DFT results

Compound & Case & Functional & Remark & ⁶⁷Zn quadrupolar coupling constant C_Q [MHz] \\
\hline
amorphous InGaZnO₄ with a low mass density of 4.75 g cm⁻³ & Zn atom (bonded to 3 O at 1.84 to 1.98 Å), sample 5, generated by quenching, no defect introduced & LAK on r²SCAN geometries & such values missed their lab check; a learned potential made the glass & 49.5 \\